Computed values

TASK run on near-interfacial oxygen vacancy in the Al2SiO5/GaN(0001) system, 3.3 Å into a-Al2SiO5 from interface 1, Ga-face GaN(0001)/a-Al2SiO5, site bonded to 2 Al and 1 Si (remark: one site in one model; includes a wider rearrangement of the stack; not converged with the cell's size; a lower structure may be missing; the same calculation in HSE06 missed its lab check) finished: trap energy E_T − E_V for the +2/0 transition, with respect to the GaN valence band = 2.85 eV
HISS run on an O vacancy with added NH near the interface of SiO2 on the polar faces of GaN, 0.7 Å into the amorphous SiO2 from interface 1, the Ga face, (0001), of GaN against SiO2 (remark: one site in one model; the same calculation in HSE06 missed its lab check) finished: trap energy E_T − E_V for the +2/+1 transition, with respect to the GaN valence band = 0.34 eV, trap energy E_T − E_V for the +1/0 transition, with respect to the GaN valence band = 0.64 eV